formula  symmetry  system  theory  result
BrCl4Y  P21/m, No. 11  -  r2SCAN+rVV10  field gradient Vzz at Br 125.94 10²¹ V/m²; asymmetry η of the gradient at Br 0.08; quadrupole resonance frequency of ⁷⁹Br 470.5 MHz; quadrupole coupling of ⁷⁹Br 940.0 MHz
AuBr4Tl  I4/mcm, No. 140  -  r2SCAN+rVV10  field gradient Vzz at Br 58.93 10²¹ V/m²; asymmetry η of the gradient at Br 0.27; quadrupole resonance frequency of ⁷⁹Br 222.5 MHz; quadrupole coupling of ⁷⁹Br 439.9 MHz
Se6Br2  C2  element: Br  r²SCAN  field gradient Vzz at Br 76.85 10²¹ V/m²; asymmetry η of the gradient at Br 0.09; quadrupole coupling of ⁷⁹Br 573.6 MHz; quadrupole resonance frequency of ⁷⁹Br 287.2 MHz
AuBr2F  C2/m  -  r2SCAN+rVV10  field gradient Vzz at Br 80.04 10²¹ V/m²; asymmetry η of the gradient at Br 0.03; quadrupole resonance frequency of ⁷⁹Br 298.8 MHz; quadrupole coupling of ⁷⁹Br 597.4 MHz
potassium bromate (KBrO3)  R3m, No. 160  -  r2SCAN+rVV10  field gradient Vzz at Br -46.52 10²¹ V/m²; asymmetry η of the gradient at Br 0.00; quadrupole resonance frequency of ⁷⁹Br 173.6 MHz; quadrupole coupling of ⁷⁹Br 347.2 MHz
BrF4Tl  I4/mcm, No. 140  -  r2SCAN+rVV10  field gradient Vzz at Br -157.77 10²¹ V/m²; asymmetry η of the gradient at Br 0.01; quadrupole resonance frequency of ⁷⁹Br 588.82 MHz; quadrupole coupling of ⁷⁹Br 1177.64 MHz